ReNi (Pm-3m); r2SCAN meta-GGA; magnetization M 0.00 μ_B/atom
MgZnSn2As4 (I-4, no. 82), germanium dopant on an arsenic site; the study of a defect (r2SCAN+rVV10, along one configuration coordinate); HR factor of the defect 4.9; acceptor emission bandwidth at RT 0.19 eV
BaBe3O4 (P-62c, no. 190), neutral oxygen monovacancy; r2SCAN meta-GGA; change in net spin moment caused by a single vacancy 0.00 μB
Sb2TeSe5 (Cmcm); r2SCAN+rVV10; V/N 31.7 A^3/atom